DFT results

At the optB88-vdW//rev-vdW-DF2 level, the surface reaction CH₃C(O)₂CHC(C)O_ads → CH₃C(O)₂CC(C)O_ads + H_ads on single-crystal Mo(110) (remark: not checked against measurements) shows a reaction energy for separately adsorbed reactants and products of 0.29 eV.